According to rev-vdW-DF2, the band of the scissor of SiH2 bonded to Cl and Ge (one mode per cell) at the reacting site before the step SiH2Cl* → SiH* + HCl(g) (at two bonded surface atoms (Ge-SiH2Cl and Ge-H)) on Si(110) surface with all other sites capped by H (simulation cell of 1.3 nm²) has a harmonic frequency of 892 cm-1. At the rev-vdW-DF2 level, the band of the Si-O stretch of OH bonded to Si (mixed with the bend of OH bonded to Si; motion of the slab's own bonds; 3 modes per cell) at the reacting site before the step O-H* + SiPh(OMe)3 → O-SiPh(OMe)2* + MeOH on (101) surface of α-cristobalite SiO2 with 4.9 Q³ silanols/nm² (simulation cell of 1.6 nm²) (remark: such values missed their lab check in r2SCAN+rVV10) shows a mean harmonic wavenumber weighted by IR intensity of 881 cm-1.